Computed values

Task: estimate the r²SCAN + SOC result for indium thioiodide (InSI) (space group Pmmn, #59).
Answer: valence spin splitting 0.00 meV, valence spin splitting coefficient α 0.00 eV Å, conduction spin splitting 0.00 meV and conduction spin splitting coefficient α 0.00 eV Å

Q: What does r2SCAN meta-GGA give for Ba4OF6 (space group P42/nmc, #137)?
A: The quadrupole coupling size (O) is 0.931 MHz and the highest NQR line (O) is 0.279 MHz.

Q: What does r2SCAN meta-GGA give for Mg2ZrRh (space group P4mm, #99)?
A: The permittivity at 633 nm (ε1) is -2.6 and the permittivity at 633 nm (ε2) is 18.

Task: estimate the r²SCAN+rVV10 result for K3Na2TlCl6 (space group C2/m).
Answer: mean Bader basin volume (K) 20.9 Å³, mean Bader basin volume (Na) 9.9 Å³, mean Bader basin volume (Tl) 30.6 Å³ and mean Bader basin volume (Cl) 36.7 Å³

Q: What does HSE06 hybrid DFT give for CuNi2(PO4)2 (space group P21/c, #14)?
A: The theoretical least direct gap is 3.95 eV.

Q: What does r2SCAN meta-GGA give for CuAu (space group Pm-3m, #221)?
A: The mean Bader charge (Cu) is 0.38 e and the mean Bader charge (Au) is -0.38 e.

Q: What does r2SCAN meta-GGA give for Pt6TlSn (space group P4/mmm, #123)?
A: The volume is 16.5 Å³ per atom.

Q: What does r2SCAN meta-GGA give for Ca3MgO4 (space group Pmmm)?
A: The r2SCAN gap without the coupling is 4.49 eV.

Task: estimate the r2SCAN meta-GGA result for Nb2GeSiSb2 (space group P-4m2).
Answer: states at Fermi level with spin-orbit coupling 0.17 per eV per atom

Q: What does HSE06 hybrid DFT give for NaTlCa2F8 (space group Pmmm, #47)?
A: The theoretical band gap is 4.31 eV.

Task: estimate the r²SCAN+rVV10 result for BaBi3 (space group Pm-3m, #221).
Answer: states at the Fermi level 0.51 per eV per atom

Task: estimate the r2SCAN meta-GGA result for Sr2Au5Sn2 (space group C2/m).
Answer: theoretical band gap 0.00 eV